Simulation summary

orthorhombic Ca2 Mg1 Pd2 (space group Immm, No. 71) / DFT (r2SCAN) / theoretical band-gap energy 0.00 eV
wolframite-type InVO4 (space group P2/c) / DFT (r2SCAN) / theoretical band-gap energy 1.98 eV
orthorhombic Ag3 O4 Sb1 (space group C2221, No. 20) / hybrid DFT (HSE06) / theoretical band-gap energy 1.09 eV
tetragonal lithium pyrosilicate (Li6Si2O7) (space group P-421m, No. 113) / hybrid DFT (HSE06) / theoretical band-gap energy 6.71 eV